Q: What does HSE06+D3(BJ) give for Cl on the Se site (site 1 of 9) in trigonal Hf3Zr2SSe9 (P3m1, no. 156) (1/36 substitution)?
A: The calculated largest gap near EF is 0.738 eV and the calculated energy gap between occupied and unoccupied states is 0.000 eV.

Task: estimate the TASK result for a neutral Cd vacancy (next to 3 S and 1 Te) in monoclinic Pb2Cd2S3Te (Pm, no. 6) (supercell of 32 atoms).
Answer: calculated largest gap near EF 2.205 eV and calculated energy gap between occupied and unoccupied states 0.000 eV

Q: What does HSE06 give for a neutral Hf vacancy (site 2 of 4) in trigonal HfSiC2 (P3m1, no. 156) (supercell of 48 atoms)?
A: The calculated largest gap near EF is 1.152 eV and the calculated energy gap between occupied and unoccupied states is 0.024 eV.

Q: What does HSE06 give for Ti on the In site (site 1 of 2) in monoclinic YScInN3 (yttrium scandium indium nitride) (C2, no. 5) (1/6 substitution)?
A: The calculated largest gap near EF is 2.046 eV and the calculated energy gap between occupied and unoccupied states is 0.000 eV.